Computed values

Crystal & Case & Method & Remark & Shortest W-Si distance from the solute [Å] & Shortest W-Co distance from the solute [Å] & Bader partial charge of the W impurity atom [e] & Voronoi cell volume of the W solute [Å3] \\
\hline
substitutional W on the Co site at the coincidence-site interface of Si-terminated CoSi$_2$(111) and β-Si$_3$N$_4$(0001) & most stable site, one solute atom per 0.49 nm², matched at 4:1 surface cells, rotated by 0°, Si3N4 strained by -1.2% and -1.2% & r2SCAN & an idealized interface, with no sites tried inside the Si3N4 & 2.46 & 3.27 & -0.01 & 15.6 \\